Computed values

r2SCAN, of the electrons alone, at long wavelengths run on BaGeN₂ (Cmce) finished: refractive index n = 2.308, double refraction = 0.094
r2SCAN, of the electrons alone, at long wavelengths run on ZrVO₇P (C2/m) finished: refractive index n = 1.750, double refraction = 0.039
r2SCAN, of the electrons alone, at long wavelengths run on TiO2 (Cmmm) finished: refractive index n = 2.353, double refraction = 0.450; vs expt.: TiO2 (phase not stated): refractive index = 2.9 (at 488 nm, 298 K); TiO2 (rutile, P42/mnm): size of the birefringence = 0.279 (single crystal, at 650 nm)
r2SCAN, of the electrons alone, at long wavelengths run on P₄S (Amm2) finished: refractive index n = 2.327, double refraction = 0.664
r2SCAN, of the electrons alone, at long wavelengths run on SrZnS₄C₄N₄ (C2) finished: refractive index n = 1.743, double refraction = 0.330
r2SCAN, of the electrons alone, at long wavelengths run on WIn₆O₁₂ (R-3) finished: refractive index n = 2.198, double refraction = 0.062
r2SCAN, of the electrons alone, at long wavelengths run on ScVO4 (P-43m) finished: refractive index n = 2.113, double refraction = 0.000
r2SCAN, of the electrons alone, at long wavelengths run on V₅Cs₃O₁₄ (P31m) finished: refractive index n = 1.990, double refraction = 0.450